First-principles data

amorphous Al2O3 on bixbyite In2O3(001), Al atom (bonded to 4 O at 1.75 to 1.84 Å; 1.9 Å from the defect's centre; 0.9 Å into the amorphous Al2O3 from the interface) at an O vacancy (charge 0; 0.1 Å into the amorphous Al2O3 from the interface) in a stack; r2SCAN ΔSCF on HSE06 geometries (remark: atoms' shifts narrowly missed their lab check; one small model of the interface; includes a wider rearrangement of the stack; the frozen core made Al's shifts 12% off in test molecules); core-level Al 2p binding-energy shift (relative to the same atom without the defect): 0.06 eV
BaF2(111), ligand transfer F* + AlCl(CH3)2 → CH3* + AlFCl(CH3), which hands CH3 to a top Ba atom (originally bonded to 7 F), 1.48 nm² cell; ωB97M-V//r2SCAN+rVV10 (remark: r2SCAN+rVV10 missed its lab check on barriers; a higher saddle may lie on the way; a lower path may exist); activation barrier (from the adsorbed state): 2.73 eV; transition-state energy (relative to the separated reactants): 0.61 eV; reverse barrier (from the adsorbed products): 1.81 eV; overall barrier (largest rise from any state to a later one, desorption included): 3.27 eV